DFT results

Q: What does rev-vdW-DF2 give for pilsenite (Bi4Te3)?
A: The magnetization M is 0.00 μ_B/atom.

Task: estimate the r2SCAN result for Sr4Nb3O10 (space group I4/mmm, no. 139).
Answer: magnetization M 0.00 μ_B/atom